First-principles data

ScCr2VO6 in R3 by r²SCAN+U -> square root of the per-axis mean-square displacement (MSD) of Sc at 0 K 0.040 Å, square root of the per-axis mean-square displacement (MSD) of Cr at 0 K 0.035 Å, square root of the per-axis mean-square displacement (MSD) of V at 0 K 0.037 Å, square root of the per-axis mean-square displacement (MSD) of O at 0 K 0.051 Å
ScWO4 in Cmmm, at 600 K by r²SCAN+U -> median v_g (heat carriers, highest-κ direction) 3.3 km s⁻¹, median relaxation time of heat-carrying phonons along the highest-κ direction 3.0 ps
Ag2RuO2F4 in C2/m by r²SCAN+rVV10 (remark: has imaginary modes; without LO-TO splitting) -> highest phonon wavenumber at q = 0 (without LO–TO splitting) 830 1/cm
As2P in C2/m by r²SCAN+rVV10 (remark: without LO-TO splitting) -> highest phonon wavenumber at q = 0 (without LO–TO splitting) 394 1/cm